{"formula": "VAu2", "sg": "Cmcm", "xc": "vdW-DF2", "density of states within about 0.4 eV of the Fermi level [states/eV per atom]": 0.857, "largest spin moment on one atom [μB]": 2.196}
{"formula": "MgZrCoRh", "sg": "P-42m", "case": "on the lattice of MgZrRuRh", "xc": "PBEsol", "density of states within about 0.4 eV of the Fermi level [states/eV per atom]": 0.456, "shear modulus (Hill average) [GPa]": 57.77, "Young's modulus (Hill average) [GPa]": 149.7, "elastic constant C11 [GPa]": 189.8, "elastic constant C12 [GPa]": 109.0, "elastic constant C13 [GPa]": 77.80}
{"formula": "ReNiSn", "sg": "P-43m", "xc": "PBEsol", "density of states within about 0.4 eV of the Fermi level [states/eV per atom]": 1.021, "spin polarisation near the Fermi level [%]": 0.74, "largest spin moment on one atom [μB]": 0.191}
{"formula": "FeIr6Al", "sg": "P4/mmm", "case": "spins up-up-down", "xc": "LDA", "density of states within about 0.4 eV of the Fermi level [states/eV per atom]": 0.924, "spin polarisation near the Fermi level [%]": 5.62, "largest spin moment on one atom [μB]": 1.919}
{"formula": "Ca2LaAg2In7", "sg": "R-3m", "xc": "TPSS", "density of states within about 0.4 eV of the Fermi level [states/eV per atom]": 0.442}
{"formula": "MnFe8Pt3", "sg": "P2/m", "xc": "HSE06", "remark": "not the ground state", "density of states within about 0.4 eV of the Fermi level [states/eV per atom]": 0.288, "spin polarisation near the Fermi level [%]": -38.95, "largest spin moment on one atom [μB]": 4.133}
{"formula": "Ta5CoRu5Pt", "sg": "Imm2", "xc": "vdW-DF", "density of states within about 0.4 eV of the Fermi level [states/eV per atom]": 0.785}
{"formula": "Ru3Ir3Co", "sg": "Cm", "case": "spins 120° spiral", "xc": "PBEsol", "density of states within about 0.4 eV of the Fermi level [states/eV per atom]": 1.145, "largest spin moment on one atom [μB]": 0.822, "energy relative to the parallel start [meV per Co atom]": 99.41}
{"formula": "Au6Si2O7", "sg": "P2/c", "xc": "optB88-vdW", "density of states within about 0.4 eV of the Fermi level [states/eV per atom]": 0.212}
{"formula": "Sc3Zn4Si4", "sg": "Immm", "xc": "PBEsol", "density of states within about 0.4 eV of the Fermi level [states/eV per atom]": 0.461}
{"formula": "Ta2WPtSe8", "sg": "P-6m2", "xc": "LDA", "density of states within about 0.4 eV of the Fermi level [states/eV per atom]": 0.544}
{"formula": "Ru2Co3Si10", "sg": "R-3m", "case": "at 10 GPa", "xc": "vdW-DF-C09", "density of states within about 0.4 eV of the Fermi level [states/eV per atom]": 0.366}